Formula & Symmetry & Case & Theory & Remark & Result \\
\hline
SnSe$_2$ & R$\bar{3}$m, No. 166 & (01$\bar{1}$8) surface plane, terminated by Se (out of SnSe$_2$), with SnSe (out of SnSe$_2$) and SnSe$_2$ beneath & r²SCAN+rVV10 & - & half the trace of the surface stress tensor (tensile positive) 0.4 N/m \\
Ca$_2$ZrO$_4$ & Pbam, No. 55 & (1 1 1) surface plane, terminated by 2 O, with CaO beneath, from the bulk band edges & HSE06 & - & E$_{vac}$ − E$_{CBM}$ 0.53 eV \\
Zn$_2$SnSiAs$_4$ & I$\bar{4}$2m, No. 121 & (0 0 1) surface plane, terminated by a half layer of Zn, with 2 As beneath & r2SCAN & - & Zn surface-atom displacement along the outward normal, referenced to the slab center -1.07 Å \\
Sr2TaN3 & Cmc21 & O on N's site, site 8b at 0.14 0.2 0.53, in the growth that favours it most & r²SCAN with HSE06 band edges & further charges may be stable & formation energy E$_f$ of the defect with charge +1 for a Fermi level at the top of the valence band -1.86 eV; formation energy E$_f$ of the defect with charge -1 for a Fermi level at the top of the valence band 4.59 eV \\
SrCa$_3$O$_4$ & Pm$\bar{3}$m, No. 221 & chlorine incorporated on the oxygen sublattice, site 1b at 0.5 0.5 0.5, in the growth that favours it most & r²SCAN with HSE06 band edges & - & formation energy E$_f$ of the defect with charge +1 for a Fermi level at the top of the valence band -2.20 eV; formation energy E$_f$ of the defect with charge 0 for a Fermi level at the top of the valence band 2.79 eV \\
In$_3$GaSb$_4$ & P$\bar{4}$3m, No. 215 & neutral antimony vacancy, Sb-rich & r²SCAN+rVV10 & - & E$_f$ 2.60 eV \\
cubic In$_2$O$_3$ & - & pair made of magnesium incorporated on the indium sublattice and silicon incorporated on the indium sublattice & PBE0 & - & binding energy E$_b$ (Mg$_\text{In}^{×}$ + Si$_\text{In}^{•}$ ⇌ (Mg$_\text{In}$–Si$_\text{In}$)$^{•}$, positive = bound) 0.69 eV; binding energy E$_b$ (Mg$_\text{In}$′ + Si$_\text{In}^{•}$ ⇌ (Mg$_\text{In}$–Si$_\text{In}$)$^{×}$, positive = bound) 0.46 eV \\
Na$_2$PdO$_2$ & Immm, No. 71 & interstitial oxygen & r²SCAN with HSE06 band edges & further charges may be stable & unpaired-spin count for q = 0 0.00; unpaired-spin count for q = -1 1 \\